DFT results

copper(I) tetracyanoborate in P-43m, F_B, on 1 of 4 sublattice sites
functional: PBEsol+DMFT
largest lasting moment of a d shell in the paramagnet: 0.007 μB
largest instantaneous moment of a d shell: 0.358 μB

(11-20)-oriented InAl3P3Sb surface in R3m, 4.1 Å thick
functional: r2SCAN
ionization energy: 5.84 eV

Ta2CSe2 in C2/m
functional: r²SCAN+D3(BJ)
density of states within about 0.4 eV of the Fermi level: 0.216 states/eV per atom

Ti4Nb2CN5 in C2/m
functional: HSE06
density of states within about 0.4 eV of the Fermi level: 0.329 states/eV per atom